DFT-PBEsol run on Nb 2-mer on clean Si(100) reconstructed p(2×2) with buckled dimers, lowest form found, unreacted with the surface (remark: the same calculation in r2SCAN+rVV10 missed its lab check; may include a change of the surface itself; rests on an intact structure that is metastable against reacting with the surface) finished: formation energy per metal atom (reference: bulk metal) = 1.18 eV
rev-vdW-DF2 run on 6-atom silver cluster adsorbed on the α-cristobalite SiO2(101) surface bearing 2.4 trimethylsiloxy and 2.4 OH groups per nm², lowest form found, unreacted with the surface (remark: the same calculation in r2SCAN+rVV10 missed its lab check; may include a change of the surface itself; an atom lies within the surface) finished: formation energy per metal atom (reference: bulk metal) = 1.17 eV, binding energy per atom relative to free atoms (positive = bound) = 1.59 eV, fragmentation energy into adsorbed clusters of 4 and 2 atoms = 1.48 eV, fragmentation energy into adsorbed clusters of 3 and 3 atoms = 2.44 eV